Computed values

HSEsol gives SnSrSe<sub>2</sub> (Cm) a calculated band gap of 0.76 eV.